Crystal	Case	Functional	Remark	Result
(2×1)-reconstructed Si(100) surface with one Si–NH<sub>2</sub> and one Si–H per dimer, all Si–NH<sub>2</sub> on the same side of the row	surface Si atom (bonded to 3 Si, and to C of the adsorbate; 1.7 Å below the adsorbate-free surface's top heavy atom) beside reacted CO (turned into CH2NO (with NH2 from the slab, on Si)), surface concentration Γ = 0.85 nm⁻²	HSE06 ΔSCF on r2SCAN+rVV10 geometries	other products may be lower	Si 2p3/2 binding energy (referenced to the vacuum level of the adsorbate-free surface, calibrated to one measured line) 103.70 eV; Si 2p3/2 relative binding energy (substrate line set to zero) 0.34 eV
clean NiSi(010) (Pnma setting, b the shortest axis)	surface Si atom (bonded to 4 Ni and Si, and to O of the adsorbate; 0.1 Å above the adsorbate-free surface's top heavy atom) beside intact adsorbed O2, surface concentration Γ = 0.89 nm⁻²	r2SCAN ΔSCF on r2SCAN+rVV10 geometries	its lab check passed, but had no case like this; the thin slab distorts; the surface is metastable, as it has a lower form; at best metastable, as a reacted form is lower	Si 2p3/2 core-level binding energy relative to E<sub>F</sub> (calibrated against one experimental peak) 99.68 eV; Si 2p3/2 relative binding energy (substrate line set to zero) 0.12 eV; initial-state part of BE(Si 2p3/2) − BE(substrate Si 2p3/2) -0.07 eV; final-state term of ΔE<sub>B</sub>(Si 2p3/2) relative to the substrate peak 0.19 eV
dehydrated amorphous SiO<sub>2</sub> with strained, exposed Si sites and 1.4 free OH/nm²	surface Si atom (bonded to 4 O, and to O of the adsorbate; 1.5 Å below the adsorbate-free surface's top heavy atom) beside intact adsorbed acetic acid, surface concentration Γ = 0.69 nm⁻²	r2SCAN ΔSCF on r2SCAN+rVV10 geometries	its lab check passed, but had no case like this; one small patch, and a learned potential made the glass; the surface is metastable, as it has a lower form; at best metastable, as a reacted form is lower	Si 2p3/2 binding energy (referenced to the vacuum level of the adsorbate-free surface, calibrated to one measured line) 109.69 eV; Si 2p3/2 relative binding energy (substrate line set to zero) 0.88 eV; initial-state part of BE(Si 2p3/2) − BE(substrate Si 2p3/2) 1.11 eV; final-state term of ΔE<sub>B</sub>(Si 2p3/2) relative to the substrate peak -0.23 eV
CoSi<sub>2</sub>(111) without adsorbates, its outer trilayer consisting of one Co plane between two Si planes	Si atom (in SiH3; bonded to 3 H, and to Co and Si of the surface) of reacted Si2H6 (split into SiH3 (on Co) and SiH3 (on Co and Si)), surface concentration Γ = 0.91 nm⁻²	r2SCAN ΔSCF on r2SCAN+rVV10 geometries	its lab check passed, but had no case like this; other products may be lower	Si 2p3/2 core-level binding energy relative to E<sub>F</sub> (calibrated against one experimental peak) 99.90 eV; Si 2p3/2 relative binding energy (substrate line set to zero) 0.51 eV; initial-state part of BE(Si 2p3/2) − BE(substrate Si 2p3/2) 0.06 eV; final-state term of ΔE<sub>B</sub>(Si 2p3/2) relative to the substrate peak 0.45 eV